DFT results

## BaGeO3 (P21/c)
r2SCAN results
atomic volume: 16.6 Å³/atom